Computed values

compound	symmetry	method	remark	density [g/cm³]	experiment
GdCo2In	Pmma	r2SCAN meta-GGA	-	8.79	-
LaAu3Zn4	P4/mmm, tetragonal	r2SCAN meta-GGA	elastically unstable	10.4	-
LaZrGe	P4/nmm	r2SCAN meta-GGA	-	6.45	-
BiCd4O(BO3)3	Cm, monoclinic	r2SCAN meta-GGA	-	6.42	-
Cr(NH3)4ICl2	C2/m, monoclinic	r²SCAN+U+rVV10	-	2.29	-
Ba2SrPd4Sn3	P-4m2, tetragonal	r2SCAN meta-GGA	-	7.32	-
Ba2SrMg	P4mm	r2SCAN meta-GGA	-	3.06	-
Fe2Ti3P6O24Te	P1, triclinic	r²SCAN+U	-	3.51	-
BaPt2Sb2	C2/m, monoclinic	r2SCAN meta-GGA	-	10.5	-
Ba4CuGa3	Pmm2, orthorhombic	r2SCAN meta-GGA	-	5.07	-
BiCrO4Cl	C2/m, monoclinic	r2SCAN meta-GGA	elastically unstable	4.98	-
Ag2MoO5	C2/c, monoclinic	r2SCAN meta-GGA	-	5.30	-
Ni(HSeO3)2·4H2O	C2/c, monoclinic	r²SCAN+U+rVV10	elastically unstable	2.76	-
Tb5Tl3	I4/mcm, tetragonal	r2SCAN meta-GGA	-	10.2	-
Sr2Au4Sn3Bi	P-4m2, tetragonal	r2SCAN meta-GGA	-	9.78	-
Rh3PdIn4	R-3m, rhombohedral	r2SCAN meta-GGA	elastically unstable	10.9	-
tetragonal Ni12P5	-	r2SCAN meta-GGA	-	7.79	density = 7.64 g/cm³ (X-ray)
Sc2FeAl	P4/mmm, tetragonal	r2SCAN meta-GGA	elastically unstable	3.96	-
CsFeCl3·2H2O	Pcca	r²SCAN+U	-	2.96	-
MnPtCuZn	F-43m, cubic	r2SCAN meta-GGA	-	11.4	-
NiP3O9	Pbcm	r²SCAN+U	elastically unstable	2.65	-
Ag2Si2O5	Pbcn, orthorhombic	r2SCAN meta-GGA	-	4.63	-
spinel Ni2CoO4	Fd-3m, cubic	r²SCAN+U	-	5.81	-
YbCd4O(BO3)3	Cm, monoclinic	r2SCAN meta-GGA	-	6.39	-